Calculations on p-type conduction in CeLi8O6 (No. 148) with HSE06 + spin-orbit coupling yield a thermopower S with 1e+18 carriers/cm³ at 600 K of 812 μV K⁻¹, a thermopower S with 1e+19 carriers/cm³ at 600 K of 613 μV K⁻¹, a thermopower S with 1e+20 carriers/cm³ at 600 K of 415 μV K⁻¹ and a thermopower S with 1e+21 carriers/cm³ at 600 K of 217 μV K⁻¹.
Calculations on p-type conduction in OSeZr (No. 198) with r2SCAN + spin-orbit coupling yield a thermopower S with 1e+18 carriers/cm³ at 600 K of 616 μV K⁻¹, a thermopower S with 1e+19 carriers/cm³ at 600 K of 419 μV K⁻¹, a thermopower S with 1e+20 carriers/cm³ at 600 K of 228 μV K⁻¹ and a thermopower S with 1e+21 carriers/cm³ at 600 K of 85 μV K⁻¹.